DFT results

RuIr in P-3m1, No. 164, -3% biaxial strain in the (0001) plane, other dimensions held / vdW-DF / ⟨v_F⟩: 5.122 10⁵ m/s / total energy per atom referenced to zero strain: 60.83 meV per atom / average in-plane stress (tensile positive): -24.34 GPa
CrSe in P6₃/mmc, No. 194 / r2SCAN (remark: doubtful) / ⟨v_F⟩: 3.428 10⁵ m/s
YPt3 in Pm-3m, on the lattice of YSn3 / LDA (VWN) (remark: doubtful) / ⟨v_F⟩: 2.837 10⁵ m/s
HfN in P6₃/mmc, No. 194, -2.25% uniaxial strain along [0001] / MS-PBEl (remark: doubtful) / ⟨v_F⟩: 5.248 10⁵ m/s
InBi in P-6m2 / LDA / ⟨v_F⟩: 9.349 10⁵ m/s
W2RuPt in P4/mmm / WC / ⟨v_F⟩: 6.193 10⁵ m/s
Zr₂PbB in R-3m, No. 166, on the lattice of Zr2GaB / r2SCAN+rVV10 (remark: doubtful) / ⟨v_F⟩: 5.360 10⁵ m/s
Hf₂Sn in I4/mmm, No. 139, +1.5% biaxial strain in the (001) plane / r2SCAN / ⟨v_F⟩: 3.563 10⁵ m/s / total energy per atom referenced to zero strain: 6.596 meV per atom / average in-plane stress (tensile positive): 3.161 GPa
AgPd2Zn in P4/mmm, started as P4/mmm / r2SCAN (remark: doubtful) / ⟨v_F⟩: 9.763 10⁵ m/s
MoIr₂ in P6/mmm, No. 191, on the lattice of MoNi2 / HSE06 (remark: doubtful) / ⟨v_F⟩: 9.024 10⁵ m/s
Ag₂NiAu in P4/mmm, No. 123, at 3 GPa / MVS / ⟨v_F⟩: 4.976 10⁵ m/s
AuCu3-type PuPt₃ / AM05 / ⟨v_F⟩: 0.938 10⁵ m/s